Computed values

fluorinated wurtzite ZnO(10-10), with 11.9 F per nm², O atom (in CHO2; bonded to C, and to 2 Zn of the surface) of reacted HCOOH (split into CHO2 (on Zn) and H (on O)), surface coverage 0.75 nm⁻²
functional: r2SCAN ΔSCF on r2SCAN+rVV10 geometries
remark: its lab check passed, but had no case like this; the surface is metastable, as it has a lower form; other products may be lower
core-level O 1s binding energy (from the vacuum level of the adsorbate-free surface, calibrated to one measured line): 538.85 eV
core-level O 1s binding-energy shift (relative to the substrate's own line): 1.67 eV
initial-state part of the O 1s shift (relative to the substrate's own line): 0.42 eV
final-state (screening) part of the O 1s shift (relative to the substrate's own line): 1.25 eV

hydroxylated α-cristobalite SiO₂(101) (single silanols, 4.9 OH/nm²), surface O atom (bonded to Si, and to Mo of the adsorbate; 0.5 Å below the adsorbate-free surface's top heavy atom) beside the adsorbed product of the step O-Mo(NtBu)2(NMe2)* + H2O → O-Mo(NtBu)2(OH)* + HNMe2 (earlier: Mo(NtBu)2(NMe2)2 binds at O-H and loses NMe2 as HNMe2), surface coverage 0.61 nm⁻²
functional: r2SCAN ΔSCF on r2SCAN+rVV10 geometries
remark: its lab check passed, but had no case like this; the product may have lower forms
core-level O 1s binding energy (from the vacuum level of the adsorbate-free surface, calibrated to one measured line): 536.87 eV
core-level O 1s binding-energy shift (relative to the substrate's own line): -1.10 eV
initial-state part of the O 1s shift (relative to the substrate's own line): -0.13 eV
final-state (screening) part of the O 1s shift (relative to the substrate's own line): -0.97 eV

Ir(111) with one fcc-bound O atom per four top-layer Ir atoms (2×2 periodicity), surface O atom (bonded to Ir, and to B of the adsorbate; 0.8 Å above the adsorbate-free surface's top heavy atom) beside reacted B2H6 (split into B2H4 (on Ir and O) and 2 × H (on Ir)), surface coverage 0.98 nm⁻²
functional: RPBE ΔSCF on r2SCAN+rVV10 geometries
remark: its lab check passed, but had no case like this; other products may be lower
core-level O 1s binding energy (from the Fermi level, calibrated to one measured line): 529.42 eV

clean Rh(111) surface, O atom (bonded to C, and to Rh of the surface) of intact adsorbed acetic acid, surface coverage 1.01 nm⁻²
functional: r2SCAN ΔSCF on r2SCAN+rVV10 geometries
core-level O 1s binding energy (from the Fermi level, calibrated to one measured line): 532.18 eV

am-InGaZnO₄ with a surface OH concentration of 6.9 per nm², surface O atom (bonded to Zn and Ga, and to B of the adsorbate; 0.5 Å below the adsorbate-free surface's top heavy atom) beside intact adsorbed BF3, surface coverage 0.86 nm⁻²
functional: HSE06 ΔSCF on r2SCAN+rVV10 geometries
remark: its lab check passed, but had no case like this; one small patch, and a learned potential made the glass; the surface is metastable, as it has a lower form; partly dissociated, with a bond stretched by over 18%; a bond of the surface opens
core-level O 1s binding energy (from the vacuum level of the adsorbate-free surface, calibrated to one measured line): 536.09 eV
core-level O 1s binding-energy shift (relative to the substrate's own line): 1.55 eV

(111) facet of MgO, hydroxylated to 13.1 bridging OH per nm², O atom (bonded to O and 3 Mg of the surface) of reacted atomic O (turned into HO2 (with OH from the slab, on Mg)), surface coverage 1.09 nm⁻²
functional: r2SCAN ΔSCF on r2SCAN+rVV10 geometries
remark: other products may be lower; less sure, as electrons probably drifted into a level that the hole pulls down
core-level O 1s binding energy (from the vacuum level of the adsorbate-free surface, calibrated to one measured line): 534.90 eV
core-level O 1s binding-energy shift (relative to the substrate's own line): 2.67 eV
final-state (screening) part of the O 1s shift (relative to the substrate's own line): 0.48 eV

amorphous Al2O3 with 7.2 OH per nm², surface O atom (bonded to 2 H and Al; donating an H bond to Br; 0.1 Å below the adsorbate-free surface's top heavy atom) beside reacted HBr (split into Br (with no bond to the surface) and H (on O)), coverage 0.90 per nm²
functional: PBEsol ΔSCF on r2SCAN+rVV10 geometries
remark: its lab check passed, but had no case like this; one small patch, and a learned potential made the glass; the surface is metastable, as it has a lower form; other products may be lower
core-level O 1s binding energy (from the vacuum level of the adsorbate-free surface, calibrated to one measured line): 539.32 eV
core-level O 1s binding-energy shift (relative to the substrate's own line): 3.28 eV

OH-terminated m-HfO₂(001) (7.6 bridging OH nm⁻²), surface O atom (bonded to H and 2 Hf; accepting an H bond from O, donating an H bond to O; 0.2 Å below the adsorbate-free surface's top heavy atom) beside reacted acetylacetone (enol) (split into C5H7O2 (on Hf) and H (on O)), surface coverage 0.95 nm⁻²
functional: r2SCAN ΔSCF on r2SCAN+rVV10 geometries
remark: its lab check passed, but had no case like this; other products may be lower
core-level O 1s binding energy (from the vacuum level of the adsorbate-free surface, calibrated to one measured line): 536.29 eV
core-level O 1s binding-energy shift (relative to the substrate's own line): 0.99 eV
initial-state part of the O 1s shift (relative to the substrate's own line): 0.26 eV
final-state (screening) part of the O 1s shift (relative to the substrate's own line): 0.73 eV